DFT results

formula & space group & functional & mean electron effective mass [m_e] \\
\hline
Sr2Pb7O16 & R-3 & DFT (r2SCAN) & 0.16 \\